crystal	case	theory	remark	result
water-induced Si–H bond rupture in Si(SiH3)(SnH3)(OH)–H, a cluster model for SiGeSn, in aqueous solution	3 additional explicit water molecules, pure water, direct pathway without an adduct	PBE0-D3(BJ)/SMD//B3LYP-D4	this method missed its lab check	activation free energy at 25 °C (largest rise from the reactants or any earlier minimum) 101.3 kJ mol⁻¹; log10 of the per-bond transition state theory rate in s⁻¹ at 25 °C in pure H2O -5.0
Si–N bond cleavage in SiH(NH2)2–NHSiH3 (cluster model of H-rich nitride or polysilazane) by H3PO4 in aqueous solution	3 added explicit waters, c(etchant) = 1 mol/L, associative path instead of the lowest path located	r²SCAN-D4/SMD//B3LYP-D4	this method missed its lab check; ωB97M-V's Si-N barriers are far below those from measured etch rates	activation free energy at 25 °C (largest rise from the reactants or any earlier minimum) 31.6 kJ mol⁻¹